Calculated properties

Q: What does DFT (PBEsol) give for VAu (space group P4/mmm, No. 123)?
A: The volume per atom is 14.9 Å3/atom.

When BaSe (Fm-3m) is measured, the electronic permittivity is 4.9 (rock-salt) and the refractive index is 2.268 (B1, at 589 nm).
Q: What does r2SCAN meta-GGA give for rock-salt BaSe (space group Fm-3m)?
A: The one-third of the trace of the high-frequency dielectric tensor is 4.752, the long-wavelength index of refraction (isotropic average) is 2.180 and the birefringence n_∥ − n_⊥ relative to the optic axis is 0.000.

Task: estimate the r2SCAN meta-GGA result for NaC₂Se₂ (space group C2/m, No. 12) (remark: doubtful).
Answer: conduction-band effective mass 1.84 m₀

Q: What does PET-OMat-S (machine-learned potential) give for Ni₂AgSn (space group P6₃/mmc, No. 194)?
A: The minimum optical phonon frequency ω_min at the Γ point (imaginary modes negative) is 68.32 1/cm.

Q: What does r2SCAN meta-GGA give for Ba2SrCaSe4 (space group Cmmm) (remark: doubtful)?
A: The conduction-band effective mass is 0.41 m₀.

Task: estimate the MACE-MPA-0 (machine-learned potential) result for Nb₅WC₃ (space group P3m1, No. 156).
Answer: minimum optical phonon frequency ω_min at the Γ point (imaginary modes negative) 46.89 1/cm

Task: estimate the HISS result for LaTi₂Si₂N (space group I4/mmm, No. 139) (same cell size and shape as LaRu₂Si₂N).
Answer: density of states within about 0.2 eV of the Fermi energy 0.465 states/eV per atom

Task: estimate the PET-OMAD-S (machine-learned potential) result for VGeSb (space group I4mm, No. 107).
Answer: Voigt–Reuss–Hill shear modulus 76.03 GPa, Young's modulus (Voigt–Reuss–Hill average) 186.6 GPa, elastic stiffness coefficient c11 203.1 GPa, elastic stiffness coefficient c12 75.65 GPa, elastic stiffness coefficient c13 72.09 GPa and elastic stiffness coefficient c33 182.3 GPa